{"formula": "In7GeCAs7S32", "sg": "P1", "xc": "r²SCAN+rVV10", "crystallographic density Dx [g/cm^3]": 3.43, "E_hull (compound itself excluded from the hull) [meV atom⁻¹]": 119, "cohesion energy [eV atom⁻¹]": 3.38}